DyCuSi (P63/mmc) by HSE06 hybrid DFT → magnetic moment 1.70 μ_B/atom
cubic ZnCo2Mn (Fm-3m, no. 225) by HSE03 → magnetic moment 1.69 μ_B/atom
orthorhombic TiRb2F5 (Immm, no. 71), (010) facet, film thickness 15.8 Å by DFT (PBEsol) → magnetic moment 0.12 μ_B/atom
Pt4Rh4Ru, slab cut parallel to the (100) plane, thickness ≈ 8 Å, indices referred to the ordered cell, Co substituted for the outermost Pt by DFT (PBEsol) → magnetic moment 0.23 μ_B/atom